formula & system & method & remark & result \\
\hline
methylated amorphous SiO$_2$ with 2.8 × 10¹⁴ Si-CH$_3$/cm² and 1.4 × 10¹⁴ OH/cm² (SiOCH model) & reaction O-H* + Ru(chd)(CO)3 → O-Ru(CO)3(chd·H)* (Ru(chd)(CO)3 = tricarbonyl(1,3-cyclohexadiene)ruthenium), surface cell area 1.45 nm² & r²SCAN+rVV10 & this method missed its lab check on barriers; one patch of a glass that a learned potential made; the slab may have a lower form & E$_{TS}$ − E$_{IS}$, with the adsorbed state as initial state (IS) 1.30 eV; transition-state energy relative to the separated reactants 0.61 eV \\
amorphous form of InGaZnO$_4$ & O atom (bonded to 1 In, 1 Ga and 1 Zn; 1.73 Å from the defect) at interstitial H (charge -1; as a hydroxyl; nearest metals Zn at 2.3 Å, Ga at 2.3 Å, In at 2.6 Å, Ga at 2.7 Å and Ga at 3.2 Å) & r2SCAN & such values missed their lab check; a learned potential made the glass; it may ionize in a larger cell; metals trap two of the electrons, and in HSE06 such forms are almost never as stable as charge +1; includes a lasting rearrangement of the glass; the sign means little, as η is near 1 & oxygen-17 quadrupolar coupling C_Q -4.28 MHz; EFG asymmetry parameter η 0.90 \\